We ran r2SCAN meta-GGA on La₂Pd₁₇ in No. 166 and found that its shear modulus μ is 41 GPa and its E is 113 GPa.

We ran r2SCAN meta-GGA on Al₃BC₃ in No. 194 and found that its shear modulus μ is 62 GPa and its E is 166 GPa. When Al3BC3 (phase not stated) is measured, the shear modulus is 64 GPa (ceramic) and the Young's modulus is 163 GPa (ceramic).

We ran r²SCAN+rVV10 on MgCd2TeSe2 in I-4m2 and found that its shear modulus μ is 15 GPa and its E is 40 GPa.

When CsAu₃Sn in No. 221 is calculated with r²SCAN+rVV10, the shear modulus μ is 13 GPa and the E is 36 GPa.

When FeS (iron(II) sulfide) in No. 129 is calculated with GGA-PBEsol, the shear modulus μ is 25 GPa and the E is 63 GPa.

When SbAs (antimony arsenide) in No. 12 is calculated with r²SCAN+D4, the shear modulus μ is 16 GPa and the E is 40 GPa.

When FeGe₂ (iron digermanide) in No. 225 is calculated with r2SCAN meta-GGA, the shear modulus μ is 27 GPa and the E is 72 GPa.

When Bi₂Se₃ (bismuth selenide) in No. 12 is calculated with r²SCAN+D4, the shear modulus μ is 16 GPa and the E is 41 GPa. In experiments on Bi2Se3 (rhombohedral, R-3m), the Young's modulus is 58.6 GPa (298 K, 360 nm polycrystalline (001)-oriented film on sapphire, nanoindentation).

When Na2CoAlO4 in P2/c is calculated with r2SCAN meta-GGA, the shear modulus μ is 108 GPa and the E is 262 GPa.

We ran GGA-PBEsol on Sc₈Fe₃Ru₄ in No. 221 and found that its shear modulus μ is 40 GPa and its E is 109 GPa.

We ran r²SCAN+rVV10 on ordered InSb₀.₂₅As₀.₇₅ in No. 215 and found that its shear modulus μ is 26 GPa and its E is 68 GPa.

We ran GGA-PBEsol on LiTa₁₂O₁₂ in No. 123 and found that its shear modulus μ is 173 GPa and its E is 429 GPa.